Simulation summary

[rev-vdW-DF2] transition state for diffusion of F into the Si-terminated C54-TiSi2(111) surface, axes a < b < c, 1.5 F atoms/nm², between its most stable site up to 2.15 Å deep and that 2.15 to 4.3 Å deep (remark: the clean surface is partly reconstructed): vibrational frequency of F in the fixed host (lower of two modes across the path) = 216 cm⁻¹, vibrational frequency of F in the fixed host (higher of two modes across the path) = 492 cm⁻¹
[RPBE//rev-vdW-DF2] loss of one H atom from adsorbed HCOOH to the Mo(110) surface, leaving HCOO* and H*, at a bromine precoverage of 5.3 atoms per nm², periodic surface cell of 1.12 square nanometres (remark: the layer rearranges into a higher form than its reference, and a lower one may exist; the reactant is unbound in this method, so this means little): activation barrier from the adsorbed reactant = 0.18 eV
[r²SCAN] ordered Ga0.125Al0.875N [Cm], O_N, ordered alloy, Wyckoff position 4b coordinated by 3 Al and 1 Ga atoms at 1.90 Å on average (remark: a lower state may be missing): unpaired electrons (charge +1) = 0.0, unpaired electrons (charge -1) = 0.0
[rev-vdW-DF2] O substituting for one Si atom at a depth of 4.2 Å in Si-terminated RhSi(011) (MnP structure), axis convention b < a < c, O relaxes away from the substitutional site: height of O above the clean surface's top atoms = -4.13 Å, displacement of O from the lattice site = 1.00 Å, distance from O to the nearest Si = 1.82 Å, distance from O to the nearest Rh = 2.17 Å, Bader charge of O = -1.37 e, largest displacement of a host atom = 0.30 Å
[PBEsol on rescaled r2SCAN geometries] Cu [Fm-3m], free-standing 1.43 nm thick (100) film, 8 atomic layers, 300 K, current along [001] (remark: not checked against measurements): ballistic conductance per width = 19.2 G₀/nm, ballistic conductance per cross-sectional area = 1.04 ×10¹⁵ S/m², ratio to the bulk's ballistic conductance per area = 0.934, ratio to the bulk's conductivity (at the same constant relaxation time) = 0.889
[r2SCAN+rVV10] a shorted capacitor of tetragonal (P4mm) BaTiO3 (001) between Rh-ended RhAl(001) electrodes, 17 cation planes thick, ending in TiO2, CsCl-type RhAl strained to fit the film, abrupt single-domain model, at the interface that the polarization points away from (remark: not checked against measurements; the electrode is strained by up to 5.7%): distance from the film's outermost cations to the electrode's first plane = 2.17 Å, buckling of the electrode's first plane = 0.00 Å, Bader charge of the nearer half of the electrode = 0.98 e/nm², mean Bader charge of the film's outermost O = -1.19 e, greatest height of the film's O beyond its outermost cations = 0.08 Å
[r²SCAN] a-InGaZnO4, O atom (bonded to 2 In and 1 Zn; 2.13 Å from the defect) at interstitial H (charge +1; as a hydroxyl; nearest metals Zn at 2.2 Å, Ga at 2.4 Å, In at 2.7 Å, Ga at 2.8 Å and In at 2.9 Å) (remark: such values missed their lab check; a learned potential made the glass): quadrupole coupling C_Q of ¹⁷O = 4.97 MHz, field-gradient asymmetry η = 0.57
[RPBE on rescaled rev-vdW-DF2 geometries] C migration at Ir(111) (toward the bulk), carbon at 1.7 atoms per nm², moving from its lowest energy minimum at depths up to 2.15 Å to its lowest at depths of 2.15 to 4.3 Å: overall barrier (without zero-point energy) = 2.83 eV
[transition-state theory on optB88-vdW//r2SCAN+rVV10] amorphous Al2O3 with 7.2×10¹⁴ OH/cm², reaction GeH4 → GeH3* + H* (with the H going to the surface's O), supercell area 1.11 nm², p_gas = 10 Pa (remark: r2SCAN+rVV10 missed its lab check on sticking probabilities; includes a surface proton's move; one patch of a glass that a learned potential made; the product can fall back, so it assumes a further step that takes 1 s; the slab has a lower form; with estimated vibrations): log10 of the net rate per site in s⁻¹, ignoring competing reactions (150 °C) = -13.3, log10 of the net rate per site in s⁻¹, ignoring competing reactions (250 °C) = -13.0, log10 of the net rate per site in s⁻¹, ignoring competing reactions (350 °C) = -12.8, log10 of the net rate per site in s⁻¹, ignoring competing reactions (450 °C) = -12.6
[HSE06 (partly with r2SCAN force constants) + T-matrix and Boltzmann transport] β-Si3N4, Na_Si, charge state -3, free-carrier scattering neglected, defect concentration 1 × 10²⁰ cm⁻³ (remark: the same calculation in r2SCAN missed its lab check on dopants that give free carriers; the defect's scattering is probably a little low; this method makes the pure crystal's conductivity far too high): lattice thermal conductivity at 300 K (perpendicular to c) = 51.8 W/(m K), lattice thermal conductivity at 300 K (along c) = 91.6 W/(m K)
[r²SCAN] m-HfO2, C_O–Mg_Hf, charge +1, at a 3-fold site of O, C1 symmetry, local vibrational mode: the only one: share of the mode's kinetic energy (on the defect's C) = 0.63, share of the mode's kinetic energy (on an O 1.42 Å from the defect's C) = 0.23, share of the mode's kinetic energy (on an O 1.44 Å from the defect's C) = 0.13
[r2SCAN-D4//ωB97X-D3(BJ)] gas-phase dissociative electron attachment e⁻ + Si(SiMe3)F2 → Si(SiMe3)F⁻ + F (remark: not checked against measurements): thermochemical threshold energy at 0 K = 4.52 eV
[rev-vdW-DF2 on r2SCAN+rVV10 geometries] organosilicate glass (SiCOH) with two methyl groups to three Si (modelled as Si27C18O45H54), reaction Si-CH3 + H2O → Si-OH + CH4 of one molecule with one Si-CH3 bond, mean over 3 typical bonds (remark: the same calculation in r2SCAN+rVV10 missed its lab check on reaction energies; the glass is a bond-switching model): reaction energy (from the free gas and the empty glass, with the by-product removed to the gas, negative if favourable) = -1.08 eV
[HSE] Al7BN8 [Cm], Ti_Al, ordered compound, not a random alloy, Wyckoff site 4b, 4 × N at d_avg = 1.90 Å (remark: this method missed its lab check): highest stable charge = 1 e
[r2SCAN + Landauer transport] the CsCl-type RuAl(110) / about 5 Å of melt-quenched TaN / CsCl-type RuAl(110) junction, the lowest in energy of 3 small samples, listed from the bottom up, close-packed rows parallel (remark: this method missed its lab check on sharp joins of pure metals; a learned potential made the glass; the film has reacted with the leads; it has moments that may be an artifact): specific resistance = 3.88 fΩ m², mean electron reflection probability = 84.1 %, Landauer conductance per area = 0.2168 ×10¹⁵ S/m²
[HISS] V_O with 2 N substituted for 2 adjacent O near the amorphous SiO2/amorphous InGaZnO4 interface (model 2), a-InGaZnO4 side of interface 1, d = 3.2 Å (remark: one site in one model; the glass itself may hold the carrier; a nearby site is lower; a lower state of another sort isn't counted; the defect moves or rebonds away from this site; includes a wider rearrangement of the stack; an unsure charge correction; the same calculation in HSE06 missed its lab check): transition level above valence band of amorphous InGaZnO4 (+4/0) = 2.88 eV